{"compound": "NiAuSn₂(100) surface", "space_group": "Pmmn", "system": "slab thickness = 5.8 Å", "method": "HSE06", "workfunction [eV]": 4.36}
{"compound": "Ta₂WC₃(001) surface", "space_group": "I4/mmm", "system": "slab thickness = 13.2 Å", "method": "r2SCAN+rVV10", "workfunction [eV]": 3.89}
{"compound": "L21 Rh₂CuSn(110) surface", "system": "slab thickness = 4.3 Å", "method": "HSE06", "workfunction [eV]": 4.84}
{"compound": "RuWO5", "space_group": "Pmma", "system": "(110) surface, 6.7 Å film", "method": "r2SCAN+rVV10", "remark": "doubtful", "workfunction [eV]": 5.46}
{"compound": "ScSeCl", "system": "neutral chlorine-on-selenium antisite in a sheet, 36-atom host supercell", "method": "r2SCAN", "workfunction [eV]": 4.57}
{"compound": "ordered Hf₀.₅Zr₀.₅Cu₃(112̄0) surface", "space_group": "R3̄", "system": "slab thickness = 7.4 Å", "method": "r2SCAN+D3(BJ)-ATM", "workfunction [eV]": 4.73}
{"compound": "Ti₂In(112̄0) surface", "space_group": "P6₃/mmc", "system": "slab thickness = 7.0 Å", "method": "PBEsol", "workfunction [eV]": 4.46}
{"compound": "Ir3Zn2", "space_group": "R-3m", "system": "(10-11) surface, 4.7 Å film", "method": "optB88-vdW", "workfunction [eV]": 5.13}
{"compound": "K₂PdS₂(100) surface", "space_group": "Immm", "system": "slab thickness = 5.4 Å", "method": "HISS", "workfunction [eV]": 2.54}
{"compound": "PtSbSe(010) surface", "space_group": "Pmn2₁", "system": "slab thickness = 10.3 Å", "method": "SCAN+rVV10", "workfunction [eV]": 4.53}
{"compound": "TaW₂SnS₈", "system": "atomically thin sheet", "method": "r2SCAN", "workfunction [eV]": 5.93}
{"compound": "AgPSe(100) surface", "space_group": "Pnma", "system": "slab thickness = 6.1 Å", "method": "LDA", "workfunction [eV]": 4.77}
{"compound": "Ni5Si", "system": "(010) film, about 11 Å thick", "method": "HSE12s", "remark": "doubtful", "workfunction [eV]": 3.89}
{"compound": "HfRuPdGa(100) surface", "space_group": "I4̄m2", "system": "slab thickness = 10.5 Å", "method": "r2SCAN+rVV10", "workfunction [eV]": 4.30}
{"compound": "Sc2Rh4ZnSn", "space_group": "R-3m", "system": "(10-10) surface, 3.8 Å film", "method": "optPBE-vdW", "workfunction [eV]": 4.07}
{"compound": "WPd₃(100) surface", "space_group": "I4/mmm", "system": "slab thickness = 5.8 Å", "method": "r2SCAN", "workfunction [eV]": 4.79}